{"formula": "Cu₂CrGaO₄", "sg": "P3̄m1", "case": "spins 120° spiral", "xc": "PBEsol", "net spin moment [μB per atom]": 0.0}
{"formula": "Mn₃AsCl₂Br", "sg": "Pm", "xc": "PBEsol", "net spin moment [μB per atom]": 2.1}
{"formula": "ScRu2Co", "sg": "P4/mmm", "xc": "r2SCAN", "net spin moment [μB per atom]": 0.5}
{"formula": "V9O17", "sg": "P-1", "case": "+1.5% biaxial strain in the (001) plane, other dimensions held", "xc": "PBEsol", "net spin moment [μB per atom]": 0.4}
{"formula": "SrFeBi2O6", "sg": "R3", "case": "spins 120° spiral", "xc": "AM05", "net spin moment [μB per atom]": 0.0}
{"formula": "TaW₆Co", "sg": "P4/mmm", "case": "on the lattice of TaW6Mo", "xc": "r2SCAN+rVV10", "net spin moment [μB per atom]": 0.3}
{"formula": "CmS₂", "sg": "P2₁/m", "case": "+1.6% uniaxial strain along [001]", "xc": "MS1", "net spin moment [μB per atom]": 0.0}
{"formula": "Cs₂NpCl₆", "sg": "Fm3̄m", "xc": "PBEsol+SOC", "net spin moment [μB per atom]": 0.3}
{"formula": "GdYP₂", "sg": "R3̄m", "case": "+2.4% biaxial strain in the (0001) plane", "xc": "PBEsol", "net spin moment [μB per atom]": 1.7}
{"formula": "Ce₂GeCl₂", "sg": "P3̄m1", "case": "at 2 GPa", "xc": "MS1", "net spin moment [μB per atom]": 0.4}
{"formula": "Sc₂MnAgC", "sg": "P4/mmm", "xc": "revTPSS", "net spin moment [μB per atom]": 0.0}
{"formula": "URh2Si2", "sg": "Fmmm", "case": "+1.5% biaxial strain in the (110) plane", "xc": "HSE06", "net spin moment [μB per atom]": 0.0}
{"formula": "Mn2Cu3", "sg": "I4/mmm", "xc": "r2SCAN", "remark": "not the ground state", "net spin moment [μB per atom]": 1.6}
{"formula": "MnCo2Ge", "sg": "Fm-3m", "case": "+2% biaxial strain in the (111) plane, other dimensions held", "measured": "unstrained MnCo2Ge (Fm-3m): saturation moment per atom = 1.28 μB", "xc": "rVV10", "net spin moment [μB per atom]": 1.2}
{"formula": "Mn₃AlB₄", "sg": "Pmmm", "xc": "r2SCAN+rVV10", "net spin moment [μB per atom]": 0.8}
{"formula": "CrRhPtPd", "sg": "P4mm", "case": "+3% biaxial strain in the (100) plane, other dimensions held", "xc": "PBEsol", "net spin moment [μB per atom]": 0.0}
{"formula": "LiVPO₅", "sg": "Aem2", "xc": "LDA", "net spin moment [μB per atom]": 0.1}
{"formula": "Ti2Mo5Co", "sg": "Pmmm", "case": "+1% uniaxial strain along [100]", "xc": "r2SCAN", "net spin moment [μB per atom]": 0.1}
{"formula": "Ti₃Co₄", "sg": "I4/mmm", "xc": "PBEsol", "remark": "doubtful: two programs disagree under PBEsol", "net spin moment [μB per atom]": 0.7}
{"formula": "CeCuHf2N4", "sg": "Cmcm", "xc": "GAM", "net spin moment [μB per atom]": 0.1}
{"formula": "NaFeF₃ (sodium iron trifluoride)", "sg": "Cmcm", "xc": "PBEsol", "net spin moment [μB per atom]": 0.8}
{"formula": "MnCo₂Pb", "sg": "Fm3̄m", "xc": "r2SCAN", "net spin moment [μB per atom]": 1.4}
{"formula": "BaMn2PSb", "sg": "I4mm", "case": "on the lattice of BaMn2PAs", "xc": "HSE06", "net spin moment [μB per atom]": 0.9}
{"formula": "CdMn₃Se₂Te₂", "sg": "R3m", "case": "at 0.5 GPa", "xc": "LDA", "remark": "not the ground state", "net spin moment [μB per atom]": 1.8}